DFT results

F-decorated V_O near the interface between HfO<sub>2</sub> and GaN(0001), 0.8 Å into the amorphous HfO2 from interface 1, the Ga face, (0001), of GaN against HfO2
functional: DFT-r2SCAN
remark: one site in one model; includes a wider rearrangement of the stack; not checked against measurements
F dissociation energy to an interstitial site 4.2 Å into a-HfO<sub>2</sub>, E<sub>F</sub> at the GaN CBM (positive if bound): 0.84 eV